Calculated properties

tetragonal U3Si (I4/mcm, no. 140), (100) plane strained biaxially by +2.4%
functional: r2SCAN
D(E) averaged from about 0.2 eV below to about 0.2 eV above EF: 1.950 states/eV per atom
energy difference ΔE with respect to the unstrained lattice: 20.19 meV atom⁻¹
avg. in-plane stress (+ = tension): 6.828 GPa